Formula & Space group & System & Method & Remark & Result & lab value \\
\hline
Mg$_{2}$Zn$_{3}$Ga$_{4}$ & Fmmm, No. 69 & (110) face, 6.6 Å thick film & BEEF-vdW & doubtful: it includes the strain energy of another functional's geometry & surface energy σ 0.6 J/m² & - \\
D024 ZrPd$_{3}$ & - & (0001) face, 16.1 Å thick film & EAM (force field) & - & surface energy σ 1.6 J/m² & - \\
IrIn3 & Pnma & (010) surface, 4.2 Å film & r2SCAN & - & density of states N(E) averaged over approximately E$_{F}$ ± 0.2 eV 0.720 states/eV per atom & - \\
HfVF$_{6}$ & Fm$\bar{3}$m, No. 225 & Nb-for-vanadium substitution, site fraction 1/4 & SOGGA & - & maximum spin magnetic moment on a single atom 2.639 μB & - \\
CsNa$_{2}$Bi & R$\bar{3}$m, No. 166 & neutral H in an interstitial position, 32-atom supercell, referenced to the pure elements & LDA & doubtful: it includes the strain energy of another functional's geometry & energy of formation 0.9 eV & - \\
CaCo$_{2}$Si$_{2}$ & I4/mmm, No. 139 & (100) face, 5.8 Å thick film & HSEsol & - & density of states N(E) averaged over approximately E$_{F}$ ± 0.2 eV 0.533 states/eV per atom & - \\
omega-phase titanium & - & - & r2SCAN & - & density of states N(E) averaged over approximately E$_{F}$ ± 0.4 eV 1.023 states/eV per atom & - \\
ScRhCuAl & F$\bar{4}$3m, No. 216 & (110) face, 6.5 Å thick film & HISS & doubtful: it includes the strain energy of another functional's geometry & surface energy σ 1.5 J/m² & - \\
Sn$_{2}$Ge$_{3}$SeTe$_{4}$ & Imm2, No. 44 & (100) face, 8.4 Å thick film & PBEsol & - & average nearest-neighbor distance 2.762 Å; extent of the slab's atomic coordinates along the surface normal 6.788 Å; minimum atomic pair distance r$_{min}$ 2.585 Å & - \\
La3Li3Bi2Sb2 & I-4 & - & MACE-MPA-0 (machine-learned potential) & - & heat of formation -0.8 eV/atom & - \\
Mg2V2O7 & P-1 & As substituting for O (site 2 of 7), 3.57% As & PBEsol & - & total spin magnetic moment of the cell 3 μB; maximum spin magnetic moment on a single atom 0.669 μB & - \\
CoPt2Ni4 & R3m & - & PBEsol & without LO-TO splitting & highest Γ-point phonon frequency 290 cm^-1 & - \\
Sr$_{2}$AsI & R$\bar{3}$m, No. 166 & (11$\bar{2}$0) face, 9.1 Å thick film & EV93 & - & calculated band gap 1.1 eV & - \\
CoSn$_{4}$ & I4$_{1}$/acd, No. 142 & - & r2SCAN & - & density of states N(E) averaged over approximately E$_{F}$ ± 0.4 eV 0.429 states/eV per atom & - \\
tetragonal tungstia & P4/nmm, No. 129 & Fe-for-W substitution, 25% Fe substitution & mBJ & - & total spin magnetic moment of the cell 4 μB; maximum spin magnetic moment on a single atom 1.177 μB & - \\
potassium silver trifluoride & Pnma, No. 62 & - & r²SCAN-L & - & density of states N(E) averaged over approximately E$_{F}$ ± 0.4 eV 0.298 states/eV per atom & - \\
RuIrCu & P4/nmm & (100) surface, 10.7 Å film & r²SCAN+D3(BJ)-ATM & - & surface energy σ 3.0 J/m² & - \\
Sn$_{3}$Cd$_{2}$S$_{5}$ & C2/m, No. 12 & - & r2SCAN & - & volume 23 Å3/atom & - \\
Rb2MnI6 & Fm-3m & - & PBEsol & - & heat of formation -1.0 eV/atom & - \\
Ga3AlAs4 & Cm & Se substituting for As (site 1 of 4), 12.5% Se & LDA & - & calculated width of the largest electronic gap close to E$_{F}$ 0.384 eV; calculated gap between the highest occupied and lowest unoccupied levels 0.000 eV & Ga0.75Al0.25As (alloy, F-43m): band gap = 1.81 eV (film, 300 K, direct, reflectivity) \\
Cs2AgCoI4Cl2 & C2/m & - & SevenNet-l3i5+D3(BJ) (machine-learned potential) & - & heat of formation -1.0 eV/atom & - \\
Ag2HgGeSe4 & I-42m & (100) surface, 8.8 Å film & r2SCAN & - & calculated band gap 0.7 eV & - \\
Ca$_{2}$Zn$_{3}$Ga$_{4}$Sn & P$\bar{4}$m2, No. 115 & neutral Ga vacancy (site 2 of 3), 30-atom supercell, referenced to the pure elements & HSE06 & doubtful: it includes the strain energy of another functional's geometry & energy of formation 1.3 eV & - \\
YIr$_{2}$B$_{2}$ & Fddd, No. 70 & - & HSE12 & - & density of states N(E) averaged over approximately E$_{F}$ ± 0.2 eV 0.288 states/eV per atom & - \\
MoPd$_{6}$Al & P4/mmm, No. 123 & Pb-for-Mo substitution, site fraction 1/4 & LDA (VWN) & - & density of states N(E) averaged over approximately E$_{F}$ ± 0.4 eV 0.657 states/eV per atom; total spin magnetic moment of the cell 0.002 μB; maximum spin magnetic moment on a single atom 0.001 μB & - \\
MgCu2SiS2Se2 & Fmm2 & - & PBEsol+U & - & electron band mass 0.20 m_e & - \\
Ba$_{4}$SnS$_{5}$ & I4/m, No. 87 & - & SCAN & doubtful & reflectance at 589 nm 16.19 %; extinction coefficient at 589 nm 0.803 & - \\
Ir5RhAl6 & Cmmm & (010) surface, 12.7 Å film & r²SCAN+SOC & - & vacuum work function 5.1 eV & - \\
Cs$_{3}$KAg$_{2}$Sb$_{2}$ & Pm, No. 6 & neutral Sb vacancy (9-fold site), 32-atom supercell, referenced to the pure elements & r2SCAN & - & energy of formation 3.0 eV & - \\
YInAlN$_{3}$ & P2$_{1}$, No. 4 & Ti-for-Y substitution, site fraction 1/6 & r2SCAN & - & calculated width of the largest electronic gap close to E$_{F}$ 2.313 eV; calculated gap between the highest occupied and lowest unoccupied levels 0.000 eV & - \\
Zn$_{8}$S$_{3}$Se$_{4}$Te & Pm, No. 6 & neutral Zn vacancy (site 8 of 8), 32-atom supercell, referenced to the pure elements & MACE-MPA-0 (machine-learned potential) & - & energy of formation 2.5 eV & - \\
Cs$_{2}$ZrBr$_{5}$I & I4mm, No. 107 & Ba-for-Cs substitution, site fraction 1/8 & PBEsol & - & total spin magnetic moment of the cell 1 μB; maximum spin magnetic moment on a single atom 0.209 μB & - \\